We ran ωB97M-V/SMD//B3LYP-D4 on aqueous Si-H hydrolysis of the SiGe model cluster SiH(GeH3)(OH)-H by H2O (3 additional explicit water molecules, pure water, direct pathway without an adduct, not the lowest path found) (remark: this method missed its lab check) and found that its activation free energy at 25 °C (largest rise from the reactants or any earlier minimum) is 109.9 kJ/mol.

When an O atom (neighbours Ga at 1.93 Å (which has 4 O), Ga at 1.93 Å (4 O), Zn at 1.99 Å (4 O), Zn at 2.16 Å (4 O); 1.76 Å from the defect) at an O vacancy (charge +2; the missing O was bonded to 1 In, 1 Ga and 2 Zn; nearest metals Ga at 2.0 Å, Zn at 2.1 Å, Zn at 2.5 Å, In at 2.7 Å and Ga at 3.5 Å) in amorphous 1:3:2 indium-gallium-zinc oxide is calculated with HSE06 ΔSCF on r2SCAN geometries (remark: not checked against measurements; a learned potential made the glass; includes a lasting rearrangement of the glass; without the cell's charged background, about 0.2 eV higher per unit of positive charge), the ΔBE(O 1s) relative to the O mean in the defect-free film is 1.02 eV.

When B-O cleavage by aqueous OH⁻ etchant in a B(OH)2-OSi(OH)3 cluster model of BSG (borosilicate glass) (associative attack at 1 molar etchant, with 4 more water molecules included explicitly) is calculated with B3LYP-D4/C-PCM (remark: this method missed its lab check), the ΔG at 25 °C from the lower to the upper of the two points defining the ωB97M-V barrier is 40.9 kJ/mol.

When the recoil ejection of ZnCl from the surface of wz-ZnO(10-10) surface, modified from bare by replacing O with 2 Cl (1.5 nm⁻²) (Zn at z_top − 2.85 Å (z_top = highest atom), ZnCl kicked as one unit along the outward normal with its shared ligands, bonded to the surface via 2 Zn-O, 1 Zn-Cl and 2 Cl-Zn, A = 1.34 nm², T = 0 K, 6.541 eV recoil, single trajectory, fragment = kicked atoms + ligands that went with them − any that came off) is calculated with r2SCAN molecular dynamics, the Δz of the departing fragment at 15.69 fs is 0.54 Å, the Δz of the departing fragment at 33.17 fs is 1.06 Å, the Δz of the departing fragment at 51.17 fs is 1.52 Å, the Δz of the departing fragment at 72.17 fs is 2.00 Å, the Δz of the departing fragment at 99.17 fs is 2.51 Å and the Δz of the departing fragment at 129.17 fs is 3.00 Å.